Simulation summary

beta-aluminum titanate was studied in r²SCANh, of the electrons alone, at long wavelengths, where its birefringence Δn equals 0.093 and its real part of the refractive index equals 1.919. As measured, it has a refractive index of 1.98 (orthorhombic, at 589 nm, least principal value).
Li2ZnSiO4 (lithium zinc silicate) in #31 was studied in r²SCAN+U, of the electrons alone, at long wavelengths, where its birefringence Δn equals 0.067 and its real part of the refractive index equals 1.692.
Within r²SCAN, of the electrons alone, at long wavelengths, double perovskite Sr2DyTaO6 is found to have a birefringence Δn of 0.010 and a real part of the refractive index of 2.016.
Ba2CaTeO6 in #225 was studied in HSE06, of the electrons alone, at long wavelengths, where its birefringence Δn equals 0.000 and its real part of the refractive index equals 1.880.
Within r²SCAN0, of the electrons alone, at long wavelengths, calcium ferrite-type magnesium aluminate is found to have a birefringence Δn of 0.011 and a real part of the refractive index of 1.717. Experiment gives MgAl2O4 (spinel, Fd-3m) a refractive index of 1.723 (at 589 nm, synthetic).
Zn2TeS in #8 was studied in HSEsol, of the electrons alone, at long wavelengths, where its birefringence Δn equals 0.016 and its real part of the refractive index equals 2.545.
Within HSE06, on the structure from r²SCAN+U, of the electrons alone, at long wavelengths, spiroffite (Mn2Te3O8) is found to have a birefringence Δn of 0.210 and a real part of the refractive index of 1.936.
Within HSEsol, of the electrons alone, at long wavelengths, Rb2CuTaS4 in #70 is found to have a birefringence Δn of 0.299 and a real part of the refractive index of 1.955.
Within r²SCANh, of the electrons alone, at long wavelengths, Bi2Si2O7 in C2/m is found to have a birefringence Δn of 0.135 and a real part of the refractive index of 1.957.
Within PBE0, of the electrons alone, at long wavelengths, YScO3 (yttrium scandate) in #73 is found to have a birefringence Δn of 0.010 and a real part of the refractive index of 1.933.
K4NaNb5O15 in Pm was studied in r²SCANh, of the electrons alone, at long wavelengths, where its birefringence Δn equals 0.159 and its real part of the refractive index equals 2.139.
Na2In2GeSe6 in #9 was studied in r²SCAN, of the electrons alone, at long wavelengths, where its birefringence Δn equals 0.204 and its real part of the refractive index equals 2.299.